Simulation summary

| crystal | symmetry | case | functional | remark | result |
|---|---|---|---|---|---|
| δ-molybdenum mononitride | P6<sub>3</sub>mc | biaxially strained by +0.75% in the (0001) plane | r2SCAN+D3(BJ)+SOC | - | D(E) averaged from about 0.4 eV below to about 0.4 eV above E<sub>F</sub> 0.364 states/eV per atom |
| NbMo3S8 | P-6m2 | - | LDA | - | D(E) averaged from about 0.4 eV below to about 0.4 eV above E<sub>F</sub> 0.203 states/eV per atom |
| ordered Ta<sub>1.5</sub>Nb<sub>0.5</sub>TiC<sub>3</sub> | Pm | - | SCAN | - | D(E) averaged from about 0.4 eV below to about 0.4 eV above E<sub>F</sub> 0.303 states/eV per atom |
| Ba3RhNbO7 | I4mm | +2.4% biaxial strain in the (100) plane | PBEsol | doubtful | D(E) averaged from about 0.4 eV below to about 0.4 eV above E<sub>F</sub> 0.230 states/eV per atom |
| ordered Sb<sub>2</sub>Se<sub>0.75</sub>S<sub>0.25</sub> | P3m1 | lattice parameters set to Bi<sub>8</sub>Se<sub>3</sub>S values | LDA | doubtful | D(E) averaged from about 0.4 eV below to about 0.4 eV above E<sub>F</sub> 0.467 states/eV per atom |
| TaNb<sub>2</sub>C<sub>3</sub> | C2/m | ordered variant in C2/m | r²SCAN | - | D(E) averaged from about 0.4 eV below to about 0.4 eV above E<sub>F</sub> 0.342 states/eV per atom |
| HfWN2 | C2/m | - | AM05 | - | D(E) averaged from about 0.4 eV below to about 0.4 eV above E<sub>F</sub> 0.318 states/eV per atom |
| GeBiGa<sub>3</sub>Te<sub>7</sub> | P3m1 | - | LDA | doubtful: the average over energy may be far from the value at the Fermi level itself, and can even change the other way | D(E) averaged from about 0.4 eV below to about 0.4 eV above E<sub>F</sub> 0.367 states/eV per atom |
| CoPt<sub>2</sub>Ni<sub>9</sub> | Cmmm | - | PBE | - | D(E) averaged from about 0.4 eV below to about 0.4 eV above E<sub>F</sub> 1.455 states/eV per atom; spin polarization near the Fermi level -61.58 %; maximum atom-resolved spin moment 1.868 μ_B |
| HfAg<sub>3</sub> | P6<sub>3</sub>/mmc | - | PBEsol | - | D(E) averaged from about 0.4 eV below to about 0.4 eV above E<sub>F</sub> 0.921 states/eV per atom |
| molybdenum monocarbide (MoC) | P6<sub>3</sub>/mmc | - | PBEsol | - | D(E) averaged from about 0.4 eV below to about 0.4 eV above E<sub>F</sub> 0.360 states/eV per atom |
| ordered Si<sub>0.5</sub>Sn<sub>0.5</sub> | C222 | - | r²SCAN | - | D(E) averaged from about 0.4 eV below to about 0.4 eV above E<sub>F</sub> 0.397 states/eV per atom |
| Zr4RuPt3Si4 | Pm | - | PBE | - | D(E) averaged from about 0.4 eV below to about 0.4 eV above E<sub>F</sub> 0.516 states/eV per atom |
| TlIn | Fd-3m | - | PBEsol | - | D(E) averaged from about 0.4 eV below to about 0.4 eV above E<sub>F</sub> 0.539 states/eV per atom |
| Sn4S5SeTe2 | Cm | +1.5% biaxial strain in the (010) plane | PBE | doubtful: the average over energy may be far from the value at the Fermi level itself, and can even change the other way | D(E) averaged from about 0.4 eV below to about 0.4 eV above E<sub>F</sub> 0.189 states/eV per atom |
| ZnFe<sub>2</sub>Se<sub>4</sub> | Fd-3m | spin polarization neglected | PBE | doubtful | D(E) averaged from about 0.4 eV below to about 0.4 eV above E<sub>F</sub> 1.045 states/eV per atom |